Relaxed structures from a DFT study of N on O's site near the interface of amorphous Al2O3 on amorphous InGa3Zn2O8

They can include metastable forms and reference structures, such as a clean host or a free molecule. Learned potentials proposed many of the starting structures, and made any amorphous part.

A periodic cell (Al104Ga60In20NO315Zn40, charge -1), relaxed in HSE06:
540
Lattice="11 11 0 -11 11 0 0 0 25.3497" pbc="T T T"
Ga -2.637 3.943 0.211
O -3.157 9.362 0.179
O 7.861 9.359 0.221
Ga -2.642 14.941 0.231
O 0.268 9.906 0.262
O 0.27 20.888 0.268
In 2.526 3.91 0.394
In 2.517 14.882 0.41
O -5.423 7.182 0.661
O 5.581 7.198 0.657
Zn -3.469 11.319 0.676
Zn 7.538 11.306 0.707
Zn -7.412 11.676 0.669
Zn 3.575 11.668 0.671
Ga -1.439 9.098 0.892
Ga 5.525 16.239 0.948
Ga -5.462 16.254 0.947
Ga -1.424 20.07 0.925
Ga 3.442 7.348 0.985
Ga 3.429 18.321 0.982
O -2.058 5.495 1.121
O 3.678 5.473 1.119
O -2.072 16.516 1.105
O 3.668 16.451 1.116
In -0.026 6.206 1.219
O 1.51 7.731 1.167
O -5.214 14.206 1.185
O 5.771 14.18 1.194
In -0.042 17.177 1.235
O 1.499 18.7 1.17
O -2.038 2.858 1.587
Zn -0.087 2.872 1.629
O -8.07 13.297 1.637
O -2.02 13.876 1.607
O 0.319 0.986 1.72
O -7.73 10.109 1.735
O 3.256 10.11 1.744
O 2.945 13.285 1.677
Zn -0.075 13.856 1.696
O 0.296 11.964 1.795
Zn -9.571 9.676 1.88
Zn 1.393 9.748 1.898
O 8.97 10.532 2.141
O -2.041 10.568 2.053
O -4.752 11.39 2.15
O 6.271 11.345 2.196
O 0.719 4.476 2.297
O -1.154 7.811 2.285
O -1.127 18.793 2.325
O 0.721 15.483 2.359
Ga -4.911 13.138 2.619
Ga 6.023 13.092 2.611
Zn -2.722 6.416 2.736
O -5.037 5.527 2.778
O -7.091 7.798 2.751
O 3.937 7.812 2.765
O -5.01 16.553 2.777
Zn -2.731 17.362 2.757
O -3.776 8.006 3.03
O 7.253 7.984 3.115
Ga 10.281 11.381 3.127
Ga -0.824 11.364 3.219
Zn -2.338 3.667 3.267
Ga -5.402 7.312 3.342
Ga 5.61 7.31 3.399
In -3.744 10.025 3.387
Ga -8.179 13.036 3.427
Zn -2.248 14.577 3.372
Ga -7.162 9.877 3.45
Ga 3.829 9.852 3.453
In 7.277 9.992 3.467
Ga 2.805 13.006 3.465
O 0.341 9.837 3.597
O 0.374 20.844 3.589
O 0.897 6.731 3.831
O 4.632 13.543 3.85
O -6.372 13.608 3.788
Ga -0.333 8.085 3.925
O 7.259 13.443 3.931
Zn -6.261 15.63 3.877
Zn 4.754 15.589 3.906
O 0.943 17.742 3.928
Ga 1.218 4.817 4.031
O -3.7 13.442 3.958
Ga -0.303 19.085 3.961
O 2.866 11.341 4.146
O -8.118 11.375 4.121
Ga 1.249 15.828 4.094
O -1.028 1.825 4.276
O -2.35 5.242 4.279
Zn 2.745 7.13 4.264
O -5.576 9.688 4.325
O -2.277 16.232 4.293
Zn 2.801 18.154 4.327
O 5.405 9.675 4.37
O -1.046 12.865 4.367
O 1.722 2.951 4.538
O 3.044 5.221 4.586
O 1.759 13.965 4.581
O 3.087 16.222 4.673
O -2.309 10.639 4.753
O -8.012 8.935 5.033
O 2.931 8.89 5.016
O 8.598 10.659 4.953
Zn -9.381 10.344 5.107
Zn 1.576 10.321 5.114
O -5.858 7.205 5.162
O 5.144 7.164 5.219
Ga 8.272 12.502 5.202
Ga -2.741 12.43 5.387
Ga -5.572 13.499 5.492
O -1.037 7.989 5.582
Ga 5.457 13.45 5.553
O -5.126 15.299 5.592
O 5.878 15.254 5.617
O -0.959 19.051 5.647
O 0.448 4.703 5.755
O 0.51 15.701 5.845
Zn -0.352 2.913 5.855
O -4.551 12.072 5.853
Zn -0.372 13.944 5.928
Ga 4.575 8.793 5.975
Ga -6.313 8.871 5.974
O 6.599 12.123 6.081
In -3.222 4.98 6.184
In -3.196 15.977 6.173
Zn 4.781 16.859 6.435
O -2.297 2.847 6.486
In 2.368 3.874 6.465
Zn 4.781 5.792 6.513
O -2.337 13.967 6.532
In 2.42 14.851 6.525
Zn -0.294 6.346 6.554
In -1.964 9.528 6.623
Zn -0.251 17.361 6.595
In 9.108 9.581 6.713
O 0.543 10.321 6.689
O 4.034 13.436 6.739
O -6.993 13.492 6.69
O 0.613 21.326 6.699
O 4.522 10.39 6.974
O -6.395 10.454 6.997
O -3.996 9.1 7.136
O 7.099 9.162 7.259
Ga -4.555 10.887 7.293
O -2.57 11.435 7.342
O 0.916 2.49 7.431
Ga 6.284 10.796 7.364
O -1.856 16.811 7.45
O -1.836 5.695 7.451
O 1.229 7.127 7.469
O 0.944 13.465 7.484
O 1.296 18.096 7.538
O 3.414 5.144 7.665
O -4.699 5.984 7.666
Zn -9.46 11.644 7.742
O 3.588 16.089 7.735
O -4.698 16.904 7.746
O -6.774 8.045 7.777
O 4.21 8.007 7.813
Ga 0.757 8.807 7.811
Zn 1.486 11.589 7.769
Ga 0.883 19.807 7.803
O 8.873 11.282 8.065
O -0.998 8.856 8.422
Ga 4.444 12.924 8.447
Ga -6.543 12.963 8.379
In -2.867 13.166 8.546
In 8.042 13.216 8.485
O -0.862 19.952 8.522
Zn 2.764 6.7 8.649
Ga -7.084 9.81 8.632
O -4.867 12.225 8.64
Ga 3.848 9.751 8.656
O 6.125 12.156 8.678
Zn 2.892 17.721 8.699
In -4.823 7.837 8.758
In 6.171 7.801 8.795
O 2.014 9.536 8.9
O -8.906 9.557 8.915
O 3.157 11.728 8.865
O -7.84 11.801 8.869
Ga 5.474 15.831 8.975
O -3.859 3.984 9.119
Ga 0.375 2.744 9.216
Zn -2.196 5.121 9.229
Ga -5.341 15.801 9.157
Zn -2.107 16.136 9.21
Ga 0.445 13.72 9.284
O -3.722 14.956 9.312
O -1.347 3.214 9.527
O -1.27 14.231 9.543
O 5.468 9.694 9.618
O -6.492 14.346 9.605
O 0.278 0.885 9.706
O -5.519 9.701 9.658
O 4.509 14.295 9.655
Ga 9.634 10.923 9.755
O 0.281 11.871 9.789
O 1.603 3.964 9.853
Ga -1.546 7.975 9.909
O 1.65 14.968 9.884
Ga -1.469 18.946 9.939
O -6.138 6.295 9.965
O 4.96 6.275 10.041
O -3.256 7.372 10.018
O -3.195 18.379 9.99
O -0.866 17.279 10.339
O -0.963 6.279 10.357
Zn -9.031 11.081 10.351
Zn 1.99 11.05 10.361
Zn 6.308 11.226 10.548
Zn -4.692 11.261 10.506
O -2.753 12.007 10.473
O 2.105 6.919 10.633
O 8.238 11.985 10.553
O 2.192 17.945 10.691
Ga 3.104 3.38 10.803
Ga -1.122 11.191 10.925
Ga 3.116 14.35 10.854
O -1.173 20.498 11.024
In 0.709 5.431 11.164
O -1.143 9.358 11.169
In 0.791 16.461 11.229
O 3.003 9.776 11.348
O -8.013 9.844 11.374
O 2.505 12.745 11.536
O -8.523 12.794 11.542
In -1.858 2.567 11.664
Zn -3.182 6.282 11.731
In -1.842 13.809 11.674
Zn -3.16 17.397 11.745
Ga 4.477 6.371 11.814
Ga 4.402 17.388 11.757
Ga 2.217 8.263 11.926
O -0.041 3.556 11.991
O 3.598 4.668 12.044
O -5.625 12.045 12.05
Ga 2.229 19.327 11.955
O 5.363 11.99 12.076
O -0.016 14.708 12.077
O 3.581 15.672 12.059
O -2.79 4.43 12.166
O -2.842 15.556 12.185
O -4.94 6.876 12.422
O 6.095 6.966 12.46
Zn 3.71 11.137 12.54
Zn -7.269 11.188 12.532
N -0.737 12.039 12.586
Ga 1.125 1.557 12.839
Ga 1.086 12.49 12.78
O -0.662 1.104 12.857
Ga -1.116 20.131 12.876
O 3.503 7.445 13.016
O -7.482 7.493 13.025
Ga -1.116 8.907 12.994
O -2.471 18.875 13.003
O 0.66 19.368 13.042
O -2.504 7.707 13.079
O 0.693 8.276 13.074
O 0.659 5.627 13.3
O 0.756 16.698 13.35
Ga 6.216 12.819 13.435
Ga -4.791 12.899 13.406
O 2.016 11.041 13.529
Ga -4.271 8.194 13.553
Ga 6.777 8.266 13.602
O -8.962 11.105 13.552
O 8.059 13.092 13.639
O -2.963 13.175 13.615
Al 0.068 4.045 13.703
O 6.013 14.629 13.703
O -5.007 14.697 13.717
Zn 4.114 4.147 13.789
O -4.415 9.99 13.771
O 6.598 10.056 13.834
Zn 4.154 15.137 13.782
Al -3.168 4.067 13.852
Al -3.17 15.126 13.865
Al 0.189 15.113 13.853
O 1.357 13.777 14.008
O 1.31 2.865 14.087
Al 0.762 7.008 14.331
Al 0.759 18.108 14.332
O -1.251 9.979 14.478
O 9.737 10.042 14.47
Ga -1.538 11.919 14.471
O -1.436 4.038 14.618
Ga 9.474 11.953 14.608
O -1.442 15.084 14.595
O -3.497 5.567 14.833
O -3.484 16.627 14.832
Al -7.22 7.51 14.862
Al 3.781 7.495 14.86
O 4.222 16.702 15.038
O 4.245 5.705 15.05
O -5.203 7.596 15.122
O 5.799 7.622 15.134
O -7.569 9.317 15.123
O 3.425 9.292 15.119
O -5.468 12.349 15.097
O 5.545 12.352 15.15
Al -8.928 10.489 15.177
Al 2.06 10.461 15.162
O 2.141 6.773 15.324
O -0.626 7.27 15.348
Al -4.502 10.826 15.29
O 2.136 17.842 15.341
Al 6.516 10.849 15.372
O -0.628 18.302 15.366
O 3.335 3.429 15.518
O 3.329 14.423 15.505
Al -5.11 5.782 15.66
Al -2.198 6.483 15.721
Al -5.092 16.796 15.662
Al -2.184 17.498 15.748
O -0.44 12.91 15.807
Al 1.508 13.506 15.786
O 0.874 15.295 15.849
O -0.423 1.92 15.909
Al 1.483 2.525 15.862
Al 2.61 5.116 15.923
O -2.915 11.389 15.854
O 8.108 11.384 15.947
Al 2.567 16.133 15.861
Al -0.989 8.982 16.003
O 2.333 11.955 16.05
Al -1.008 20.011 15.978
O 0.733 20.665 16.045
O 0.907 4.289 16.137
O -2.678 8.195 16.12
O 0.745 9.637 16.057
O -8.668 11.979 16.066
O -2.692 19.218 16.109
Al -6.154 13.692 16.162
Al 4.829 13.698 16.179
Al -1.116 3.58 16.413
Al -1.142 14.557 16.358
O -5.199 9.797 16.52
O -5.127 15.122 16.502
O 5.855 15.124 16.513
O 5.795 9.802 16.56
Al -4.349 8.207 16.755
Al 6.644 8.211 16.772
Al -6.864 9.362 16.769
Al 4.131 9.358 16.763
O -1.941 5.192 16.945
O -2.828 13.874 16.947
O -1.942 16.184 16.946
O -2.83 2.886 16.965
O -6.879 7.649 17.033
O 4.121 7.649 17.038
O -4.257 6.368 17.2
O -4.252 17.374 17.209
Al -3.61 4.433 17.37
Al -2.938 12.201 17.433
Al -3.606 15.42 17.375
Al 8.061 12.23 17.504
O -8.037 10.212 17.643
O 2.972 10.21 17.649
O 2.661 16.293 17.609
O 2.73 5.309 17.66
O -6.583 12.94 17.656
O 4.396 12.948 17.674
O 1.642 2.54 17.824
Al 1.236 9.627 17.783
O 1.633 13.573 17.756
Al 1.22 20.632 17.777
Al -8.217 12.04 17.926
Al 2.774 12.037 17.912
O -0.719 9.12 18.091
Al 2.937 17.97 18.143
O -0.726 20.126 18.092
O -0.596 3.472 18.228
Al 1.262 4.354 18.245
Al 2.96 6.985 18.175
O -0.576 14.475 18.174
O 1.488 18.966 18.238
O 1.499 7.966 18.256
O -4.35 11.613 18.322
O 6.633 11.627 18.349
Al 1.282 15.335 18.338
O -1.528 11.819 18.438
O -4.062 8.533 18.482
O 6.946 8.534 18.496
O 9.466 11.834 18.497
Al 0.026 12.812 18.521
Al 0.03 1.815 18.562
O 0.211 5.75 18.575
O -10.018 11.204 18.603
O 0.995 11.221 18.577
O 0.221 16.736 18.581
Al -3.654 6.831 18.949
Al -1.435 16.066 18.944
Al -1.434 5.071 18.961
Al -0.153 7.441 18.964
Al -3.651 17.83 18.954
Al -0.152 18.44 18.953
O -3.396 4.788 19.094
O -1.91 6.875 19.102
O -3.387 15.782 19.094
O -1.903 17.869 19.085
Al -5.749 12.551 19.201
Al 5.228 12.552 19.22
Al -1.435 10.267 19.326
Al 9.565 10.263 19.34
Al -4.522 10.058 19.401
Al 6.472 10.059 19.415
O -6.195 9.362 19.623
O 4.805 9.363 19.634
O -7.49 11.941 19.662
O 3.486 11.94 19.673
O 3.562 6.819 19.802
O 3.549 17.794 19.77
O 1.946 4.271 20.048
O -4.95 6.44 20.102
O 6.056 6.437 20.104
O -4.933 13.907 20.125
O 6.057 13.909 20.136
O 1.968 15.249 20.069
O -2.923 10.106 20.211
O 8.072 10.112 20.224
O 0.567 12.91 20.235
O 0.564 1.889 20.275
Al -9.923 11.146 20.486
Al 1.085 11.165 20.468
Al -4.767 15.694 20.527
Al 6.234 15.697 20.526
Al -6.003 7.841 20.62
Al 4.999 7.84 20.633
O -8.802 9.744 20.588
O 2.187 9.751 20.582
O -5.179 11.461 20.613
O 5.803 11.463 20.633
O -1.122 4.709 20.681
O 0.284 7.499 20.681
Al -7.127 10.475 20.663
Al 3.865 10.467 20.678
O -1.112 15.702 20.668
O 0.284 18.495 20.671
Al 3.024 5.491 20.805
O -0.459 10.336 20.758
Al 3.032 16.494 20.818
O -0.461 21.309 20.773
Al 1.397 3.056 21.224
Al 1.387 14.038 21.246
O 4.448 4.582 21.366
O 4.452 15.588 21.383
Al 0.146 5.826 21.536
Al 1.823 8.158 21.531
O -4.651 8.633 21.549
Al -4.329 12.815 21.478
Al 6.665 12.816 21.485
Al 0.135 16.83 21.53
Al 1.819 19.151 21.526
O 6.354 8.626 21.555
O 1.904 6.263 21.925
O -7.318 8.204 21.87
O 3.686 8.248 21.878
Al -3.289 9.598 21.873
Al 7.71 9.592 21.882
O 1.891 17.247 21.924
O -3.73 4.876 22.031
O -2.655 13.356 21.963
O 8.338 13.352 21.973
O -3.724 15.878 22.027
Al -2.042 4.224 22.141
Al -2.035 15.224 22.141
O -8.238 13.446 22.241
O -9.904 11.382 22.28
O 1.092 11.42 22.261
O 2.761 13.455 22.255
O 0.512 3.999 22.388
O 0.491 14.976 22.403
O -6.997 10.941 22.463
O 3.993 10.95 22.481
Al -0.282 10.191 22.582
Al -6.786 14.379 22.642
Al -0.285 21.169 22.591
O -1.81 9.067 22.7
Al 4.215 14.381 22.656
O -1.814 20.058 22.713
O -1.129 6.039 22.762
O -3.803 11.12 22.832
O 7.195 11.112 22.84
O 5.703 13.445 22.845
O -5.293 13.454 22.83
O -1.139 17.035 22.754
O 0.91 8.847 23.029
Al -8.434 11.822 23.035
Al 2.556 11.83 23.046
O 0.899 19.814 23.03
Al -4.354 5.768 23.435
O -5.917 6.403 23.383
O 5.084 6.415 23.357
Al -4.353 16.776 23.427
Al -1.674 7.483 23.53
Al -6.72 7.914 23.474
Al 4.29 7.928 23.474
Al -5.537 10.82 23.5
Al 5.46 10.827 23.507
Al -2.468 12.389 23.46
Al 8.527 12.368 23.462
Al -1.676 18.474 23.538
O -1.681 3.773 23.931
O -0.977 11.489 23.865
O 10.022 11.472 23.864
O -1.685 14.765 23.939
O -3.349 7.115 24.009
O -3.351 18.125 24.01
Al 0.086 3.97 24.057
O -5.546 9.153 24.106
O 5.47 9.162 24.11
Al 0.077 14.951 24.078
O -6.897 14.492 24.399
O 4.1 14.478 24.414
O 2.966 8.037 24.629
O 2.953 19.015 24.628
O -8.85 11.546 24.686
O 2.132 11.563 24.697
O -4.316 4.589 24.825
Al 1.132 8.409 24.776
Al -5.242 13.603 24.76
Al 5.757 13.588 24.768
O -4.311 15.606 24.816
Al 1.121 19.381 24.774
O -5.839 11.872 24.879
O 5.161 11.861 24.902
O -3.427 12.925 24.855
O 7.574 12.903 24.862
O 0.548 2.587 25.046
O 0.965 5.153 24.997
O -0.658 7.719 24.965
Al -4.364 8.192 25.03
Al 6.648 8.202 25.037
O 0.96 16.137 25.015
O -0.664 18.701 24.978
O 0.546 13.587 25.096
Al 0.439 0.747 25.209
Al 0.421 11.753 25.25
